DFT results

## amorphous In-Ga mixed oxide with a molar In-to-Ga ratio of 1:2, Ga atom (bonded to 5 O; 3.54 Å from the defect) at an O vacancy (charge 0; the missing O was bonded to 3 Ga; nearest metals Ga at 1.6 Å, Ga at 1.7 Å, Ga at 2.3 Å, Ga at 2.9 Å and Ga at 3.1 Å)
LAK on r²SCAN geometries results
remark: such values missed their lab check; a learned potential made the glass
quadrupole coupling C_Q of ⁷¹Ga: 13.9 MHz

## amorphous Ga-Zn oxide (Ga:Zn = 1:1), Ga atom (bonded to 4 O; 3.57 Å from the defect) at an O vacancy holding one H (charge +1; as H on metal; the missing O was bonded to 2 Ga and 1 Zn; nearest metals Ga at 1.8 Å, Ga at 2.7 Å, Zn at 3.0 Å, Zn at 3.5 Å and Ga at 3.6 Å)
LAK on r²SCAN geometries results
remark: such values missed their lab check; a learned potential made the glass
quadrupole coupling C_Q of ⁷¹Ga: 13.3 MHz

## amorphous In-Ga mixed oxide with a molar In-to-Ga ratio of 1:5, Ga atom (bonded to 4 O; 3.67 Å from the defect) at interstitial H (charge -1; as H on metal; nearest metals Ga at 1.5 Å, Ga at 2.6 Å, Ga at 2.7 Å, In at 2.8 Å and Ga at 3.1 Å)
r²SCAN results
remark: such values missed their lab check; a learned potential made the glass; usually not the lowest form at this charge; includes a lasting rearrangement of the glass
quadrupole coupling C_Q of ⁷¹Ga: 22.7 MHz
field-gradient asymmetry η: 0.55

## amorphous In-Ga-Zn oxide (In:Ga:Zn = 2:3:1), Ga atom (bonded to 4 O; 3.62 Å from the defect) at an O vacancy holding one H (charge +1; as H on metal; the missing O was bonded to 3 In and 1 Ga; nearest metals In at 2.3 Å, In at 2.4 Å, Ga at 2.4 Å, In at 2.5 Å and Ga at 2.8 Å)
LAK on r²SCAN geometries results
remark: such values missed their lab check; a learned potential made the glass
quadrupole coupling C_Q of ⁷¹Ga: 15.6 MHz